DFT results

Task: estimate the PBEsol result for NiPdFe2 (P4/mmm) (+1.5% biaxial strain parallel to (001)).
Answer: density of states N(E) averaged over approximately E_F ± 0.2 eV 0.648 states/eV per atom, spin polarization near the Fermi level -51.43 %, maximum atom-resolved spin moment 2.767 μB, energy difference ΔE with respect to the unstrained lattice 4.976 meV per atom and average in-plane normal stress (+ tensile, − compressive) 4.303 GPa

Q: What does PBE give for Ca3SiGe5 (R3)?
A: The density of states N(E) averaged over approximately E_F ± 0.2 eV is 0.129 states/eV per atom.